DFT results

| Compound | Space group | Case | Functional | Volume [Å³/atom] |
|---|---|---|---|---|
| V2WMoS8 | Pmm2 | +1.5% biaxial strain in the (010) plane | PBE+D3(BJ) | 17.2 |